Simulation summary

w-aluminum nitride, Al-site Zn neighboring Al-site Zn, charge +1, spin 3/2, about Cs symmetry, nucleus: N with 3 Al at 1.87 to 1.91 Å and 1 Zn at 1.98 Å, 3.26 Å from the atom with the most spin, mean of 2 alike / r²SCAN on HSE06 geometries (remark: in a test radical the isotropic part was over 25% off the all-electron value) / ¹⁴N Fermi contact hyperfine constant 4.86 MHz / ¹⁴N anisotropic hyperfine constant b (A∥ = a + 2b) 3.45 MHz
wurtzite GaN in P63mc, W on Ga's site, charge +2, spin 1/2, about Cs symmetry, nucleus: N with 1 W at 1.94 Å and 3 Ga at 2.03 Å, 1.94 Å from the atom with the most spin / PBEsol on HSE06 geometries / ¹⁴N Fermi contact hyperfine constant -2.43 MHz / ¹⁴N anisotropic hyperfine constant b (A∥ = a + 2b) 2.35 MHz / quadrupolar coupling constant CQ for nitrogen-14 0.72 MHz / Voronoi spin population of the atom 0.057 electrons
β-Si3N4 in P63/m, Ag on Si's site, charge -2, spin 1/2, about Cs symmetry, nucleus: N with 2 Si at 1.63 to 1.64 Å and 1 Ag at 2.09 Å, 2.09 Å from the atom with the most spin, mean of 2 alike / DFT-HSE06 / ¹⁴N Fermi contact hyperfine constant 3.54 MHz / ¹⁴N anisotropic hyperfine constant b (A∥ = a + 2b) 2.34 MHz / quadrupolar coupling constant CQ for nitrogen-14 -0.90 MHz / nuclear quadrupole coupling asymmetry η 0.79 / Voronoi spin population of the atom 0.042 electrons / local s-channel spin population (PAW-sphere projection) 0.002 electrons
hexagonal boron nitride, N-site O neighboring N-site O, at the measured lattice, charge +1, spin 1/2, about Cs symmetry, nucleus: N with 3 B at 1.44 to 1.46 Å, 1.46 Å from the atom with the most spin / r²SCAN on HSE06 geometries (remark: in a test radical the isotropic part was over 25% off the all-electron value) / ¹⁴N Fermi contact hyperfine constant 11.5 MHz / ¹⁴N anisotropic hyperfine constant b (A∥ = a + 2b) 2.02 MHz